DFT results

formula, space group, case, theory, result
ordered AlP0.5As0.5, P3m1, "point defect Sn_Al (next to 3 As and 1 P), 1 in 18", PET-OMat-S (machine-learned potential), substitutional energy 1.37 eV
L12 Fe3Ni, Pm-3m, "(1 1 1) surface, 4.0 Å film", DFT (PBEsol), D(E) averaged from about 0.2 eV below to about 0.2 eV above EF 1.104 states/eV per atom